tetragonal CoCu2 (space group I4/mmm) by RPBE (remark: doubtful: it includes the strain energy of another functional's geometry) → energy of formation 0.13 eV/atom
hexagonal MnFeAs (space group P-62m) by DFT (PBE) → energy of formation -0.18 eV/atom
Ge2SbInS5 (space group P3m1), sheet, 1 layer by r2SCAN+SOC (remark: doubtful: it includes the strain energy of another functional's geometry) → energy of formation -0.33 eV/atom
Ge4SnSiN8 (space group Pm) by DFT (PBEsol) (remark: doubtful) → energy of formation -0.20 eV/atom
monoclinic AlTaO4 (space group P2/c) by MACE-MPA-0+D3(BJ) (machine-learned potential) → energy of formation -3.14 eV/atom
trigonal Ga3Al3As5N (space group P31m) by DFT (PBEsol) → energy of formation -0.43 eV/atom
orthorhombic MgSiO3 (space group Imm2) by SevenNet-l3i5 (machine-learned potential) → energy of formation -2.57 eV/atom; vs expt.: MgSiO3 (enstatite, Pbca): formation enthalpy -1548.9 kJ/mol (298 K)
monoclinic TiSnS4 (space group C2/m), 2D form, 1L nanosheet by rev-vdW-DF2 (remark: doubtful: it includes the strain energy of another functional's geometry) → energy of formation -0.84 eV/atom
hexagonal BN (space group P-6m2), 2D form, 1L nanosheet by r2SCAN+rVV10 → energy of formation -1.39 eV/atom
In3Ga3S2Se4 (space group Cm) by r2SCAN+D3(BJ) → energy of formation -0.68 eV/atom
tetragonal Ba2Mg4Pb3Sb (space group P-4m2) by DFT (PBEsol) → energy of formation -0.47 eV/atom
monoclinic Pb3Sn3S3Te2Se (space group Cm) by r2SCAN+rVV10 → energy of formation -0.51 eV/atom
orthorhombic Sc2InGaN4 (space group Pmm2) by PET-OMat-S (machine-learned potential) → energy of formation -0.87 eV/atom
Ta2NbGe3Si3 (space group C2) by MACE-MPA-0 (machine-learned potential) → energy of formation -0.37 eV/atom
monoclinic WTi3Si3Ge (space group Pm) by DFT (PBEsol) (remark: doubtful: it includes the strain energy of another functional's geometry) → energy of formation -0.44 eV/atom
trigonal Ga8Te4Se3S (space group P3m1) by PBE+D3(BJ) → energy of formation -0.42 eV/atom